DFT results

1. Cr3MnTe4 (space group P2/m): r2SCAN meta-GGA (remark: doubtful: it includes the strain energy of another functional's geometry) formation enthalpy -0.33 eV per atom
2. Pb3Si5C4Ge4 (space group Pm): GGA-PBE (remark: doubtful: it includes the strain energy of another functional's geometry) formation enthalpy 0.48 eV per atom